HSE06 on r²SCAN geometries run on InGaZnO4 (amorphous, low density, 5.53 g/cm³), O atom (bonded to 1 In, 1 Ga and 1 Zn at 1.86 to 2.10 Å), defect-free, quenched sample 8 (remark: such values missed their lab check; a learned potential made the glass) finished: ¹⁷O NMR quadrupolar coupling parameter C_Q = 4.57 MHz